Computed values

r²SCAN predicts that AgBe35O36 [Cm] has a formation enthalpy of -2.84 eV/atom.
r²SCAN predicts that Cd2Si2Sb3P [C2] has a formation enthalpy of -0.04 eV/atom.
r²SCAN+rVV10 gives Ag2CdGeS4 [Pc] a formation enthalpy of -0.43 eV/atom.
B3LYP predicts that Ga31AlO48 [R3] has a formation enthalpy of -1.99 eV/atom.
r²SCAN gives TaIrZn [Cmcm] a formation enthalpy of -0.33 eV/atom.
r²SCAN predicts that Ba12La7TmTi8Nb8O60 [P3m1] has a formation enthalpy of -3.37 eV/atom.
HSE predicts that MgIn2Te4 [I-4] has a formation enthalpy of -0.63 eV/atom.
r²SCAN+rVV10 predicts that CaPd2P2 [I4/mmm] has a formation enthalpy of -0.93 eV/atom.
HSE gives Ba2MgH6 [P-3m1] a formation enthalpy of -0.52 eV/atom.
r²SCAN+rVV10 predicts that Li3Ag3Sn [R3m] has a formation enthalpy of -0.20 eV/atom.
HSEsol predicts that chalcopyrite MgGeAs2 has a formation enthalpy of -0.33 eV/atom.
r²SCAN predicts that Nb3Mo3SnSi [R3] has a formation enthalpy of -0.27 eV/atom.
r²SCAN+rVV10 predicts that Ba2MoO5 [Pnma] has a formation enthalpy of -2.88 eV/atom.
PBE0 predicts that InNbO4 [P2/c] has a formation enthalpy of -2.35 eV/atom.
HSE gives CuZn2(AsO4)2 [P-1] a formation enthalpy of -1.33 eV/atom.
B3LYP predicts that Pb7ZnTi8O24 [Pm] has a formation enthalpy of -2.53 eV/atom.
r²SCAN gives TmCuPb [P63mc] a formation enthalpy of -0.48 eV/atom.
r²SCAN gives Pd3Se [Cmcm] a formation enthalpy of -0.19 eV/atom.
r²SCAN predicts that KCdGe [P2_1/c] has a formation enthalpy of -0.13 eV/atom.
r²SCAN gives Zn2Si2AsP3 [C2] a formation enthalpy of -0.37 eV/atom.
r²SCAN gives Hf18SiC12O5 [Cm] (no spin) a formation enthalpy of -1.52 eV/atom.
r²SCAN gives Ti3CN2 [P-3m1] a formation enthalpy of -1.65 eV/atom.
HSE predicts that rhombohedral LaAlO3 [R-3c] has a formation enthalpy of -3.44 eV/atom. When it is measured, the formation enthalpy is -3588 kJ/mol for La2Al2O6 (298 K).
r²SCAN+rVV10 predicts that MgC2S2O6F6 [R-3] has a formation enthalpy of -1.80 eV/atom.